Simulation summary

gas-phase reaction InH2(SiH3) → InH(SiH3) + H by a collision-limit estimate on PBE0-D3(BJ) (remark: not checked against measurements) → log10 of an upper bound on the high-pressure rate constant in s⁻¹ (200 °C) -15.1, log10 of an upper bound on the high-pressure rate constant in s⁻¹ (300 °C) -9.7, log10 of an upper bound on the high-pressure rate constant in s⁻¹ (400 °C) -5.9